r2SCAN shifted to the HSE06 gap run on RbK4H5 [C2/m] finished: lowest photon energy with direct absorption coefficient α_dir ≥ 1 μm⁻¹ = 4.33 eV, calculated absorption edge offset above Eg = 0.01 eV, lowest photon energy with direct absorption coefficient α_dir ≥ 10 μm⁻¹ = 4.46 eV, direct optical absorption coefficient α at λ = 589 nm = 0.00 per μm, ideal PCE at 0.5 μm absorber thickness (direct transitions only) = 0.0 %
r2SCAN+rVV10 run on Hg(NH2)Cl (ammoniated mercury) [Pmma] finished: slope of Eg versus pressure = 27.3 meV/GPa, calculated bandgap volume deformation potential αV = -1.01 eV, calculated aV (lowest direct gap) = -1.66 eV, bulk modulus B = 37.2 GPa
r²SCAN run on LiRuF5 [C2/c] finished: shortest Li–F distance = 1.87 angstrom, shortest Ru–F distance = 1.87 angstrom
HSE06 run on TlBa4Bi3O12 [C2/m] finished: calculated Eg^SOC = 0.00 eV
r²SCAN run on YRuGa5 [P4/mmm] finished: Bader partial charge averaged over Y sites = 1.52 e, Bader partial charge averaged over Ru sites = -0.98 e, Bader partial charge averaged over Ga sites = -0.11 e
r²SCAN run on ordered ScSb0.2As0.8 [I4/m] finished: plasma energy ħω_p = 2.63 eV, rms Fermi velocity ⟨v_F²⟩^(1/2) = 7.03 ×10⁵ m/s, figure of merit ρ0λ = 50.9 ×10⁻¹⁶ Ω m², smallest principal plasma frequency = 2.60 eV, maximum plasma energy ħω_p = 2.64 eV, best-axis ρλ = 50.1 ×10⁻¹⁶ Ω m²
r²SCAN run on Ba4PdSi3 [Pmm2] finished: interband ε2 at 0.5 eV = 19, interband ε2 at 0.75 eV = 19, interband ε2 at 1 eV = 18, interband ε2 at 1.25 eV = 13, interband ε2 at 1.5 eV = 12, interband ε2 at 2 eV = 12
r2SCAN+rVV10 run on ordered Cs2K0.5Na0.5Sb [P-6m2] finished: heat of formation = -0.56 eV atom⁻¹
r²SCAN run on TiTaFeRu [P4mm] finished: Ru 4d orbital occupancy per atom = 7.3, occupied Ru 4d band center relative to the Fermi level = -3.25 eV
r²SCAN run on Ca2TaPt4Ga3 [P-4m2] finished: lightness in the CIE L*a*b* color space = 80, colour parameter a* = -1, color parameter b* = 8, C* (CIELAB color) = 8
r2SCAN+rVV10 shifted to the HSE06 gap run on C8H8S4 [P21/c] finished: refractive index n for 589 nm light polarised at 19° to the c axis = 1.94, refractive index at 589 nm for light polarized along b = 2.26, principal refractive index at 589 nm (31° from a) = 2.37
r2SCAN shifted to the HSE06 gap run on Ra3In4O9 [R-3m] finished: lowest photon energy with direct absorption coefficient α_dir ≥ 1 μm⁻¹ = 3.12 eV, calculated absorption edge offset above Eg = 0.35 eV, lowest photon energy with direct absorption coefficient α_dir ≥ 10 μm⁻¹ = 4.13 eV, direct optical absorption coefficient α at λ = 589 nm = 0.00 per μm, ideal PCE at 0.5 μm absorber thickness (direct transitions only) = 3.6 %
r²SCAN run on SrMgAl [Imm2] finished: N(EF) = 0.46 per eV per atom
r²SCAN run on RbTl2Al3F12 [R-3m] finished: VB1–VB2 splitting = 0.00 eV
r²SCAN run on KSrCu2F8 [I-4] finished: magnetisation μ0M = 0.071 T, spin polarisation at the Fermi level = -86 %
GW (G₀W₀@r2SCAN) run on ZnBe2Se3 [Cc] finished: calculated band gap = 4.16 eV